Simulation summary

amorphous In-Ga-Zn oxide (In:Ga:Zn = 1:1:4), O atom (bonded to 1 In and 2 Ga; 2.89 Å from the defect) at an O vacancy (charge 0; the missing O was bonded to 1 In, 1 Ga and 1 Zn; nearest metals Ga at 1.4 Å, In at 1.8 Å, Zn at 2.5 Å, In at 3.5 Å and In at 3.5 Å) by r²SCAN (remark: such values missed their lab check; a learned potential made the glass) => ¹⁷O quadrupolar coupling constant C_Q 4.02 MHz, η (EFG) 0.70
bare W(110), reaction AlMe2* → AlMe* + Me* (further dissociation; following AlMe3 → AlMe2* + Me*; the grafted Al is bonded to four W of the surface), 1.13 nm² cell by r2SCAN+rVV10 => ZPE correction to Ea (initial state of the path as reference) -0.01 eV, zero-point energy correction to the reaction energy 0.00 eV
bare TiN(100), reaction iPrOH → OiPr* + H* (by O-H scission, with the H going to the surface's N; iPrOH = isopropanol), 1.16 nm² cell, gas at 10 Pa by transition-state theory on optB88-vdW//r2SCAN+rVV10 (remark: r2SCAN+rVV10 missed its lab check on sticking probabilities; its electronic state is in doubt) => Arrhenius activation energy for reaction from the adsorbed state (250 °C) 0.25 eV, log10 of the rate constant from the adsorbed state in s⁻¹ at 250 °C 10.3, log10 kr (reverse reaction, kr in s⁻¹) at 250 °C 10.8, log10 of the site-normalized forward reaction rate in s⁻¹ at 250 °C, treating the reaction as irreversible 4.5
dissociation of adsorbed CHC(O)CHCC(C)CC into adsorbed CCC(C)CCHC(C)O and H on Ru(10-11) by harmonic transition-state theory on RPBE//rev-vdW-DF2 => log10 k_fwd (s⁻¹) at 200 °C 11.7, log10 k_fwd (s⁻¹) at 300 °C 12.2, log10 k_fwd (s⁻¹) at 400 °C 12.5, log10 kb (s⁻¹ per site, unit coverages) at 300 °C 6.0
hydrogen-terminated silicon (111) surface (one H per topmost atom) after replacing 0.9 hydrogen atoms per square nanometer with chlorine, recoil ejection of Cl from the surface, kick along the outward normal to the Cl atom, which has 1 Cl-Si bond to the surface and is outermost, 1.15 nm² cell at 0 K, one trajectory after a recoil of 4.894 eV by r2SCAN molecular dynamics => upward displacement of the Cl atom at 10.29 fs 0.51 Å, upward displacement of the Cl atom at 22.83 fs 1.04 Å, upward displacement of the Cl atom at 38.23 fs 1.56 Å, upward displacement of the Cl atom at 55.83 fs 2.02 Å, upward displacement of the Cl atom at 80.03 fs 2.54 Å
polar orthorhombic (Pca21) ZrO2 with Pb on 3.12% of the cation sites and compensating vacancies on 1.56% of the O sites, stress-free, one quasi-random Zr31PbO63 cell, uniform polarization reversal with the polar and spacer layers swapping roles by r2SCAN+rVV10 (remark: this method missed its lab check; real films switch at far lower fields) => Ec,int from the path's maximum slope, forward direction 9.7 MV/cm, backward-switching intrinsic Ec, from the steepest gradient of the energy–polarization path 7.2 MV/cm
amorphous multicomponent oxide with In, Ga and Zn cations in a mole ratio of 2:2:1, O atom (bonded to 2 In, 1 Ga and 1 Zn at 1.92 to 2.27 Å), defect-free, quenched sample 7 by HSE06 on r2SCAN geometries (remark: such values missed their lab check; a learned potential made the glass) => ¹⁷O quadrupolar coupling constant C_Q 2.11 MHz
amorphous HfO2 surface with an OH density of 6.7 nm⁻², reaction Ru(tmm)(CO)3 → Ru(tmm)(CO)2* + CO (Ru(tmm)(CO)3 = tricarbonyl(trimethylenemethane)ruthenium) at a full inhibitor layer of butylphosphonic acid (bound by BuPO3H2 + OH* → PC4H10O3* + H2O; 3.3 per nm²), 1.19 nm² cell, gas at 10 Pa by transition-state theory on optB88-vdW//r2SCAN+rVV10 (remark: not checked against measurements; a higher saddle may lie on the way; an unconfirmed saddle; an upper limit; assumes that the by-product leaves freely; one patch of a glass that a learned potential made; the final products' energy is unknown; with estimated vibrations) => log10 of the site-normalized net reaction rate in s⁻¹ at 150 °C, with competing channels neglected -29.6, log10 of the site-normalized net reaction rate in s⁻¹ at 250 °C, with competing channels neglected -24.1, log10 of the site-normalized net reaction rate in s⁻¹ at 350 °C, with competing channels neglected -20.3
a-InGaZnO4 (6.9 OH/nm²), band of the O-H stretch of hydrogen-bonded OH bonded to Ga and In (one mode per cell), 1.2 nm² cell by PBEsol (remark: one small patch, and a learned potential made the glass) => average length of the stretching bonds 1.003 Å
amorphous SiO2 surface with an OH density of 4.1 nm⁻², Mo(CO)6 adsorbed on a full inhibitor layer of butanoic acid (bound by nPrCOOH + OH* → C4H7O2* + H2O; 3.4 per nm²), less one molecule per cell,, 1.45 nm² cell, gas at 10 Pa by transition-state theory on ωB97M-V//r2SCAN+rVV10 (remark: not checked against measurements; one patch of a glass that a learned potential made; the slab has a lower form; with estimated vibrations) => lg θeq for molecular adsorption at 250 °C, with no reactions considered -6.3
AuAl2 [Fm-3m, no. 225], fluorite-type structure, in tension along [110], other stresses relaxed by r²SCAN => transverse strain perpendicular to the loading direction and to [001] at 1% tensile strain -0.1 %, transverse strain perpendicular to the loading direction and to [001] at 2.5% tensile strain -0.2 %, transverse strain perpendicular to the loading direction and to [001] at 5% tensile strain -0.4 %, transverse strain perpendicular to the loading direction and to [001] at 7.5% tensile strain -0.5 %, transverse strain perpendicular to the loading direction and to [001] at 10% tensile strain -0.5 %, transverse strain perpendicular to the loading direction and to [001] at 12.5% tensile strain -0.6 %
interstitial H near the SiO2/Si0.75Ge0.25(001) interface, with the Si0.75Ge0.25 strained to Si, 3.9 Å into the Si0.75Ge0.25 from interface 2, bonded to 2 Si at charge +1, bonded to 1 Si at charge -1 by r²SCAN (remark: one site in one model; the same calculation in HSE06 missed its lab check) => effective U for charge state 0 -0.06 eV